With LDA on r2SCAN+rVV10 geometries, we obtain for an isolated slab with 6 metal-atom layers built from bulk Fm-3m HfO2 in the (100) orientation (bare, held to its symmetry) (remark: not checked against measurements) an energy of the parent bulk crystal relative to the bulk monoclinic (P21/c) phase of 166.0 meV per cation. With PBEsol on r2SCAN+rVV10 geometries, we obtain for a free-standing (011) slab of polar orthorhombic (Pca21) ZrO2 with 4 cation layers (polar axis c, 1×2 cell, with 1 × (O²⁻ added on the positive face and O²⁻ taken off on the negative face) per 76 Å² cell, faces named by its polarization as cut) (remark: not checked against measurements) an energy of the parent bulk crystal relative to the bulk monoclinic (P21/c) phase of 52.3 meV per cation. Calculations on a free-standing (011) film of 4 cation layers cut from polar orthorhombic (Pca21) Hf0.5Zr0.5O2 (polar axis c, Hf and Zr in alternate planes, bare) with HSE06 on r2SCAN+rVV10 geometries (remark: not checked against measurements) yield an energy of the parent bulk crystal relative to the bulk monoclinic (P21/c) phase of 66.5 meV per cation.